DFT results

## entrance-channel complex of the gas-phase WCl5 + Si(NH2)4 → W(NHSi(NH2)3)Cl4 + HCl reaction, doublet; second reactant: a molecular model of an amino group; surface modeled: silicon nitride
PW6B95-D3(BJ)//ωB97X-D3(BJ) results
remark: not checked against measurements; strong spin-orbit coupling is left out
H − H(separated reactants) at 298 K: -126.3 kJ/mol